Simulation summary

rVV10 predicts that ordered MoSe0.75Te1.25 [Pm] (+2% [010] uniaxial strain) has a length of lattice vector a of 6.242 Å, a b of 3.534 Å, a c-axis length of 13.53 Å, a crystal density of 7.005 g/cc, a mean distance to the closest neighbouring atom of 2.701 Å and a minimum first-shell distance around Te of 2.738 Å.
GGA-PBE gives Ba3Fe3In2 [P63/mmc] a length of lattice vector a of 6.244 Å and a c-axis length of 13.74 Å.